Computed values

Compound, Case, Functional, Remark, "Transition-state energy relative to that on the clean surface, both referenced to the gas phase [eV]"
dissociation of adsorbed MoO2Br2 into adsorbed MoO2Br and Br on B-precovered Mo(110) (23.2 B atoms per nm²), cell cross-section 1.12 nm^2, RPBE//rev-vdW-DF2, it binds differently on the clean surface, 3.82
the reaction SiH4* → SiH3* + H* on Si-terminated C54-TiSi2(111) precovered with 10.3 Cl per nm², 1.36 nm² cell, optB88-vdW//rev-vdW-DF2, "the same calculation in rev-vdW-DF2 missed its lab check on clean surfaces' barriers; the layer has a lower arrangement that the search missed; the surface itself rearranges; counts from the reactant's rearranged layer; the top may be too high, as its layer is in a higher form than the reactant's; may include a further rebuilding of the surface; the clean surface's value is doubtful; it binds differently on the clean surface", 1.20
dissociation of adsorbed Ni(CO)4 into adsorbed Ni(CO)3 and CO on mixed Al/Ni-terminated NiAl(110) precovered with 12.8 aluminum atoms per nm², cell cross-section 0.94 nm^2, RPBE//rev-vdW-DF2, the saddle has no imaginary mode on a rigid slab; the surface itself rearranges; it binds differently on the clean surface, 0.76
reaction Ru(dmbd)(CO)3* + O* → Ru(CO)3* + CH3C(CH2)C(CH2)(CH3)O* on Ru(0001) precovered with 5.0 O per nm², "1.59 nm² cell, dmbd: 2,3-dimethylbutadiene", r2SCAN+rVV10//rev-vdW-DF2, "the same calculation in rev-vdW-DF2 missed its lab check on clean surfaces' barriers; only an estimate, as no saddle converged; the clean surface's cell may differ in width; the clean surface's value is doubtful", 2.74
surface reaction CH3OH_ads → CH3O_ads + H_ads on Rh(111) with 3.0 × 10¹⁴ cm⁻² of preadsorbed CH2CHCH2, cell cross-section 1.01 nm^2, rev-vdW-DF2, this method missed its lab check on clean surfaces' barriers; it binds differently on the clean surface, 0.01
reaction Ir(acac)3* → Ir(CH3C(O)CC(CH3)O)(acac)2* + H* on Ir(111) precovered with 3.7 NH per nm², "1.61 nm² cell, acac: acetylacetonate", rev-vdW-DF2, "this method missed its lab check on clean surfaces' barriers; the layer rearranges into a higher form than its reference, and a lower one may exist; the search may have missed a lower arrangement of the layer; it binds differently on the clean surface", 1.12
reaction Cu(dmap)2* → Cu(CH3N(CH3)CH2CH(CH2)O)(dmap)* + H* on Al-terminated θ-CuAl2(001) precovered with 21.9 Cu per nm², "1.83 nm² cell, dmap: 1-dimethylamino-2-propoxide", r2SCAN+rVV10//rev-vdW-DF2, "the same calculation in rev-vdW-DF2 missed its lab check on clean surfaces' barriers; the layer has a lower arrangement that the search missed; the barrier may be far too high, as the path may not begin at the reactant's lowest pose; the surface itself rearranges; the layer rearranges into a lower form than its reference; the layer is metastable; it binds differently on the clean surface", 0.28
"MoO2Br2* → MoO2Br* + Br* on O-precovered, Si-terminated tetragonal MoSi2(112) (12.1 O/nm²)", cell cross-section 1.24 nm^2, RPBE//rev-vdW-DF2, "the layer has a lower arrangement that the search missed; the surface itself rearranges; the layer rearranges into a higher form than its reference, and a lower one may exist; may include a further rebuilding of the surface; it binds differently on the clean surface", 3.78
the reaction dmap* → CH3N(CH3)CH2C(CH3)O* + H* on Ni/Si-terminated NiSi(111) precovered with 10.4 O per nm², "1.16 nm² cell, dmap: 1-dimethylamino-2-propoxide", optB88-vdW//rev-vdW-DF2, the same calculation in rev-vdW-DF2 missed its lab check on clean surfaces' barriers; the layer has a lower arrangement that the search missed; the surface itself rearranges; the layer rearranges into a lower form than its reference; the search may have missed a lower arrangement of the layer; may include a further rebuilding of the surface, -0.24